ordered ZnSe0.5Te0.5 in #3; PBEsol; hole mass (harmonic mean over directions) 0.114 m_e; shear modulus (Hill average) 30.44 GPa; Young's modulus (Hill average) 78.51 GPa; Poisson's ratio (Hill average) 0.290; longitudinal speed of sound in a polycrystal 4.070 km/s; transverse speed of sound in a polycrystal 2.215 km/s